crystal, space group, system, functional, remark, result
Co at the (10-13)[1-210] symmetric tilt grain boundary in hcp Ru, -, "substituting on the most open Ru site, one solute atom per 0.67 nm²", r²SCAN, this method missed its lab check, segregation energy from substitutional solution in bulk ruthenium (negative when the solute is bound) -0.01 eV
B- and P-doped silica glass with B:P:Si = 3:2:14 (simulated as Si₂₈B₆P₄O₇₅), -, "one HF molecule, one cell's bottleneck, ring composition 5 Si, 1 B, 1 P, 7 O, center 2.23 Å from the nearest unperturbed host atom, shortest guest–host distance 1.66 Å (H–O)", r²SCAN+rVV10, "not checked against measurements; the glass is a bond-switching model; for the intact gas, which may also react with the glass", "Ea for permeation (highest transition state on the easiest route through the glass vs. the free gas) -0.16 eV; diffusion activation energy ED (maximum along the most favourable pathway through the glass, measured from the most stable site) 0.54 eV; ZPVE contribution to the permeation energy barrier 0.08 eV"
wurtzite Al₀.₆₇Sc₀.₃₃N alloyed with Ca at 8.33% of the metal sites and O at 8.33% of the non-metal sites, -, "zero pressure, single Al₂₈Sc₁₆Ca₄N₄₄O₄ SQS realization, lowest switching path found with all atoms free to move independently, 48 f.u.", HSE06 on r²SCAN+rVV10 geometries, -, calculated E_gap (at the transition state) 3.4 eV
"cyclo[CCCH₂CHCHCHCHCH]/IrSi(011), Si-terminated (axes b < a < c)", -, -, rev-vdW-DF2, -, Bader charge on the adsorbate (net) -1.27 e; work function change upon adsorption at one adsorbate per 1.57 nm² -0.50 eV; highest adsorbate normal-mode frequency (harmonic approximation) 3048 cm-1
"clean Si(001)-2×1, with one As atom in the nearest like top site that isn't bonded to the site", -, "reaction SiH3CH3(g) → SiH2CH3* + H* (dissociative adsorption) at the two atoms of one dimer (bare Si and bare Si), 2.36 nm² cell", r²SCAN+rVV10, this method missed its lab check on barriers, activation energy from the adsorbed state 0.25 eV; ETS − E(separated reactants) -0.28 eV; activation energy of the reverse reaction 2.10 eV
hydrogenated amorphous silicon carbonitride (SiCN:H) with 39% H (modelled as Si36N22C28H54), -, "reaction Si-CH3 + H2O → Si-OH + CH4 of one molecule with one Si-CH3 bond, at one 1.87 Å bond picked for a low transition state, with the attacked Si bonded to 2 N and 2 C, and the leaving C to 3 H and 1 Si at angles of 109°, 110° and 114° to the bond", PBE0-D3(BJ) on r²SCAN+rVV10 geometries, "barely checked against measurements; the glass is a bond-switching model; probably about 0.2 eV too low, to judge by coupled cluster on molecules", transition state energy ETS (referenced to the free gas and pristine glass) 1.47 eV; barrier to reaction from the molecule's energetically most favourable state beside the bond 2.00 eV
gas-phase ligand exchange Cu(dmap)2 + AlH3 → CuH(dmap) + AlH2(dmap), -, dmap: 1-dimethylamino-2-propoxide, ωB97X-D3(BJ), -, "length of the first reactant's copper–oxygen bond undergoing reaction 1.88 Å; Mayer's bond order for the reacting copper-oxygen bond in the first-listed reactant 1.17; Hirshfeld charge of Cu in the first reactant 0.57 e; reacting Al-H bond distance in reactant 2 1.59 Å; Al-H Mayer BO (reacting bond, reactant 2) 0.95; Hirshfeld charge on Al in the second reactant 0.49 e"
HfSi, "Pnma, #62", C replacing Si, RPBE + defect scattering theory, "not checked against measurements; only the initial slope, as a whole at.% may add far less; spin-orbit coupling would change it", orientationally averaged specific residual resistivity (dilute limit) 17.1 μΩ cm per at.%
pristine (001) facet of C54-type TiSi₂, -, "C atom (bonded to H, 2 C and Mg, and to Ti of the surface) of intact adsorbed MgCp2, surface coverage 0.64 nm⁻²", r²SCAN ΔSCF on r²SCAN+rVV10 geometries, "its lab check passed, but had no case like this; the thin slab distorts; the surface is metastable, as it has a lower form; partly dissociated, with a bond stretched by over 18%", "C 1s binding energy (referenced to the Fermi level, calibrated to one measured line) 284.46 eV"
Al2O3 on In-terminated InP(001), -, Al atom (bonded to 5 O at 1.73 to 1.92 Å; 3.5 Å into the amorphous Al2O3 from the interface) in a stack, HSE06 ΔSCF, atoms' shifts narrowly missed their lab check; one small model of the interface; the frozen core made Al's shifts 12% off in test molecules, Al 2p chemical shift from the average binding energy in the bulk-like region of the amorphous Al₂O₃ -0.49 eV
OH⁻ + S(OH) fragmentation channel of gas-phase S(OH)₂⁻, -, -, ωB97M-V//ωB97X-D3(BJ), not checked against measurements; the ion is at best metastable, fragmentation energy at 0 K 1.41 eV
Mn at the Σ9 (221)[1-10] symmetric tilt grain boundary in fcc Ir, -, one solute atom per 0.89 nm², r²SCAN, this method missed its lab check, energy change on moving the solute from a substitutional site in bulk Ir to the most stable segregation site -0.15 eV
short-circuited Al(001)/PbZr₀.₅Ti₀.₅O₃(001)/Al(001) capacitor with a tetragonal P4mm film, -, "17 cation planes thick, ending in PbO, ordered alloy, fcc Al strained to fit the film, abrupt single-domain model", r²SCAN+rVV10, not checked against measurements, average out-of-plane polar off-centering of cations relative to anions in the bulk 0.42 Å
gas-phase dissociation Cu(acac)(OH2) → Cu(OH2) + acac, -, acac: acetylacetonato, B2GP-PLYP-D3(BJ)//ωB97X-D3(BJ), not checked against measurements, bond cleavage energy at 0 K 4.05 eV
one boron atom incorporated on the niobium sublattice of NbSi₂ at 1.2 Å below the silicon-terminated (10-12) face, -, relaxed B position: off-site, BEEF-vdW on rescaled rev-vdW-DF2 geometries, "the same calculation in rev-vdW-DF2 missed its lab check on pure metals; metastable, as the impurity lies lower away from the site; reference state: metastable, as the impurity lies lower away from the site", segregation energy relative to the equivalent site 4.1 Å below the surface (negative if this site is favored) -1.65 eV
unsupported 5-cation-layer (111) slab cleaved from ferroelectric o-ZrO₂ (Pca21), -, "polar along c, each face carrying 4 H₂O per 46 Å² surface cell", PBEsol on r²SCAN+rVV10 geometries, the same calculation in r2SCAN+rVV10 missed its lab check; includes the effect of the field from its faces' net charge, "average adsorption energy E_ads per H₂O molecule, referenced to the clean slab (negative if favourable) -1.121 eV"
BH₃* dissociation to BH₂* + H* at the (321) surface of molybdenum, -, -, optB88-vdW//rev-vdW-DF2, not checked against measurements, ΔE of reaction with adsorbates at infinite separation -0.65 eV
an extra O atom in amorphous Ir45Ta55, -, "in one cell, at the highest saddle of the easiest endless path, with nearby atoms Ta 1.98, Ir 2.00, Ta 2.07, Ta 2.41 Å away, without zero-point energy", PBEsol on rescaled r²SCAN geometries, not checked against measurements; for H in metallic glasses such barriers are mostly above the measured ones; a learned potential made the glass, "Ea,perm (per atom, vs. triplet O₂ gas) -1.63 eV; diffusion activation energy 1.58 eV"
MoO₂Cl₂ on fluorinated anatase-phase TiO₂(101) with terminal and bridging F densities of 5.2 and 5.2 nm⁻², -, "coverage 0.86 per nm², reacted: MoO2FCl2 (with F from the surface, on F and Ti)", RPBE-D3//r²SCAN+rVV10, not checked against measurements; other products may be lower, adsorption energy of the reacted state relative to the gas-phase molecule (negative if exothermic) -0.17 eV
PbCdLi₂, "Fm-3m, #225", at the r2SCAN equilibrium geometry, PBEsol + Boltzmann transport with a constant relaxation time, the same calculation in r2SCAN missed its lab check on Hall coefficients for a constant mean free path; the mean Hall coefficient's sign depends on the scattering that is assumed, weak-field ordinary Hall coefficient at 295 K -0.126 ×10⁻¹⁰ m³/C
loss of I⁻ from gaseous SnClI⁻ to give SnCl, -, -, ωB97M-V//ωB97X-D3(BJ), not checked against measurements, fragmentation energy at 0 K 1.45 eV
amorphous InGaZnO₄ (a-InGaZnO₄), -, "Ga atom (neighbours O at 1.83, 1.87, 1.88 and 1.92 Å; nearest metal Zn at 2.89 Å; 2.22 Å from the defect) at an O vacancy (charge +2; the missing O was bonded to 2 In and 2 Ga; nearest metals Ga at 2.2 Å, In at 2.3 Å, Ga at 2.3 Å, In at 2.7 Å and Zn at 3.0 Å)", HSE06 on r²SCAN geometries, such values missed their lab check; a learned potential made the glass; includes a lasting rearrangement of the glass, gallium-71 quadrupolar coupling C_Q 58.4 MHz; EFG asymmetry parameter η 0.14
gas-phase reaction Ge2H6 + NH3 → GeH3(NH2) + GeH4, -, -, transition-state theory on CCSD(T)//PBE0-D3(BJ), not checked against measurements; the barrier from the reactants' complex may be much higher, "log10(k′/s⁻¹), with k′ the pseudo-first-order rate constant at 100 Pa co-reactant and 200 °C -17.3; log10(k′/s⁻¹), with k′ the pseudo-first-order rate constant at 100 Pa co-reactant and 300 °C -13.6; log10(k′/s⁻¹), with k′ the pseudo-first-order rate constant at 100 Pa co-reactant and 400 °C -11.0"
gaseous As(SH)3, -, name: tris(sulfanyl)arsine, ωB97M-V//ωB97X-D3(BJ), -, As 4p contribution to the orbital occupied by the extra electron at the optimized anion geometry 63 %; S 3p contribution to the orbital occupied by the extra electron at the optimized anion geometry 35 %; √⟨r²⟩ of the excess-electron orbital at the anion's equilibrium structure 2.1 Å